Relaxed structures from a DFT study of Pt(MeCp)Me3 adsorbed on bare TiN(100)

They can include metastable forms and reference structures, such as a clean host or a free molecule. Learned potentials proposed many of the starting structures, and made any amorphous part.

A slab (C9H16N52PtTi52), relaxed in r2SCAN+rVV10 with the first 52 atoms held:
130
Lattice="10.77 0 0 0 10.77 0 0 0 27" pbc="T T F"
N 0 0 5
Ti 2.071 0.414 5
N 4.142 0.828 5
Ti 6.213 1.243 5
N 8.285 1.657 5
Ti 10.356 2.071 5
N 1.657 2.485 5
Ti 3.728 2.9 5
N 5.799 3.314 5
Ti 7.87 3.728 5
N 9.941 4.142 5
Ti 1.243 4.557 5
N 3.314 4.971 5
Ti 5.385 5.385 5
N 7.456 5.799 5
Ti 9.527 6.213 5
N 0.828 6.628 5
Ti 2.9 7.042 5
N 4.971 7.456 5
Ti 7.042 7.87 5
N 9.113 8.285 5
Ti 0.414 8.699 5
N 2.485 9.113 5
Ti 4.557 9.527 5
N 6.628 9.941 5
Ti 8.699 10.356 5
Ti 0 0 7.112
N 2.071 0.414 7.112
Ti 4.142 0.828 7.112
N 6.213 1.243 7.112
Ti 8.285 1.657 7.112
N 10.356 2.071 7.112
Ti 1.657 2.485 7.112
N 3.728 2.9 7.112
Ti 5.799 3.314 7.112
N 7.87 3.728 7.112
Ti 9.941 4.142 7.112
N 1.243 4.557 7.112
Ti 3.314 4.971 7.112
N 5.385 5.385 7.112
Ti 7.456 5.799 7.112
N 9.527 6.213 7.112
Ti 0.828 6.628 7.112
N 2.9 7.042 7.112
Ti 4.971 7.456 7.112
N 7.042 7.87 7.112
Ti 9.113 8.285 7.112
N 0.414 8.699 7.112
Ti 2.485 9.113 7.112
N 4.557 9.527 7.112
Ti 6.628 9.941 7.112
N 8.699 10.356 7.112
N 0 0 9.233
Ti 2.079 0.415 9.222
N 4.147 0.826 9.242
Ti 6.213 1.244 9.231
N 8.285 1.659 9.236
Ti 10.356 2.077 9.224
N 1.657 2.488 9.238
Ti 3.733 2.901 9.228
N 5.801 3.313 9.24
Ti 7.864 3.758 9.216
N 9.936 4.149 9.248
Ti 1.229 4.557 9.224
N 3.315 4.972 9.236
Ti 5.41 5.39 9.215
Ti 9.498 6.226 9.233
N 0.822 6.627 9.243
Ti 2.906 7.045 9.223
N 4.976 7.455 9.247
Ti 7.058 7.85 9.236
Ti 0.395 8.692 9.226
N 2.486 9.112 9.241
Ti 4.573 9.522 9.234
Ti 8.697 10.328 9.216
N 7.456 5.802 9.28
N 9.11 8.282 9.255
N 6.631 9.934 9.254
Ti 0.006 0.006 11.217
Ti 4.148 0.825 11.237
Ti 8.292 1.658 11.213
Ti 1.654 2.491 11.232
Ti 3.304 4.973 11.219
Ti 0.831 6.632 11.23
Ti 2.495 9.111 11.23
Ti 5.801 3.311 11.263
N 7.877 3.718 11.299
Ti 9.935 4.146 11.267
N 5.367 5.375 11.271
N 9.528 6.221 11.347
Ti 4.966 7.449 11.273
N 7.033 7.864 11.332
Ti 6.635 9.939 11.272
N 8.714 10.38 11.3
N 2.075 0.416 11.376
N 6.223 1.24 11.378
N 10.357 2.069 11.374
N 3.722 2.899 11.371
N 1.242 4.559 11.375
N 2.892 7.04 11.363
Ti 9.093 8.282 11.384
N 0.429 8.705 11.355
N 4.555 9.529 11.384
Ti 7.439 5.789 11.489
H 6.799 3.073 13.519
H 5.215 3.961 13.452
H 5.32 7.597 13.514
H 9.981 9.079 13.521
H 9.814 4.943 13.552
H 4.517 5.977 13.593
C 8.983 8.678 13.695
H 7.73 10.553 13.697
H 8.849 3.482 13.932
C 6.204 3.896 13.934
Pt 7.197 5.667 14.022
C 5.304 6.608 14.022
C 7.875 9.536 14.05
C 8.997 4.541 14.181
C 8.862 7.522 14.538
H 9.668 6.833 14.732
H 5.992 3.618 14.975
H 4.975 6.863 15.037
C 7.085 8.925 14.999
H 9.402 4.567 15.201
H 4.94 9.093 15.246
C 7.691 7.655 15.309
H 5.841 10.59 15.491
C 5.871 9.508 15.642
H 7.437 7.061 16.181
H 5.867 9.321 16.719
